First-principles data

[GGA-PBEsol] Ni4Au2Sn7, (001) film, about 8 Å thick (on the ordered crystal's own axes), with In for the outermost Sn: average distance from each atom to its closest neighbor = 2.540 angstrom, thickness excluding van der Waals radii = 6.910 angstrom, distance from a substituent to the closest unsubstituted atom of the slab = 2.542 angstrom
[HSE] In5P4Sb (space group Cm), (010) surface, 4.2 Å film: average distance from each atom to its closest neighbor = 2.518 angstrom, slab thickness d between the centres of the outermost atoms = 3.551 angstrom, shortest interatomic distance = 2.482 angstrom